1. Co₂BaSi (space group P6₃/mmc, hexagonal): PBEsol unit cell dimension a 4.026 Å, lattice parameter c 11.03 Å, ρ_calc 6.074 g/cc, mean nearest-neighbour distance 2.495 Å, smallest first-neighbour distance of cobalt 2.335 Å, first-shell Co bond distance (max.) 2.365 Å
2. Ga₂Y₂Ge₂N (space group I4/mmm, tetragonal), with the lattice vectors of Y₂Sc₂Ge₂N: MS2 mean density of states in a window of roughly ±0.2 eV centred on E_F 0.349 states/eV per atom
3. GaCu₃Pd₄ (space group Cmmm, orthorhombic), Cmmm chemical order, 33% hetero-pairs: LDA (remark: doubtful: it includes the strain energy of another functional's geometry) energy per atom referenced to the I4/mmm atomic arrangement 14.50 meV atom⁻¹
4. ZrTe₅ (space group Cmcm, orthorhombic), uniaxial [001] strain of +1.5%: SCAN+rVV10 E_strained − E_unstrained 1.556 meV atom⁻¹, uniaxial stress σ (positive in tension) 0.915 GPa
5. SnZnP₁₄ (space group Pnma, orthorhombic): PET-MAD-S 1.6 (machine-learned potential) cell volume per atom 21.3 Å^3/atom
6. V₂TiC₂ (space group Immm, orthorhombic): MACE-MPA-0 (machine-learned potential) cell volume per atom 11.1 Å^3/atom
7. IrKS₂ (space group P-3m1, trigonal): LDA elastic modulus C13 44.56 GPa, elastic modulus C33 120.3 GPa, elastic modulus C44 35.42 GPa, ν_H 0.275, longitudinal wave velocity of the polycrystalline aggregate 4.765 km s⁻¹, polycrystalline shear wave velocity 2.653 km s⁻¹
8. C14H16N2O6 (space group P-1), at 8 GPa: r2SCAN+D3(BJ)-ATM calculated band gap 1.59 eV